DFT results

polar orthorhombic (Pca21) Hf0.75Zr0.25O2 with Si on 3.12% of the cation sites, stress-free, one quasi-random Hf23Zr8SiO64 cell, uniform polarization reversal with the polar and spacer layers swapping roles
functional: r2SCAN
remark: not checked against measurements
energy of the polarization-reversed state with respect to the starting state, for a fixed dopant arrangement: -1.0 meV per formula unit
Psp (half the switching charge along c): 46.3 μC/cm²

Hf₀.₅Zr₀.₅O₂ (polar orthorhombic, No. 29) doped with Ge and Ce on 3.12% and 3.12% of the cation sites respectively, stress-free, one quasi-random Hf15Zr15GeCeO64 cell, uniform polarization reversal with the polar and spacer layers swapping roles
functional: r2SCAN
remark: not checked against measurements
energy of the polarization-reversed state with respect to the starting state, for a fixed dopant arrangement: 1.6 meV per formula unit
Psp (half the switching charge along c): 46.5 μC/cm²

Hf₀.₅Zr₀.₅O₂ (polar orthorhombic, No. 29) doped with La and Ta on 6.25% and 6.25% of the cation sites respectively, (001) film at +2% biaxial strain, one quasi-random Hf14Zr14La2Ta2O64 cell, uniform polarization reversal through the tetragonal structure
functional: PBEsol
remark: not checked against measurements
energy of the polarization-reversed state with respect to the starting state, for a fixed dopant arrangement: -6.6 meV per formula unit
Psp (half the switching charge along c): 43.2 μC/cm²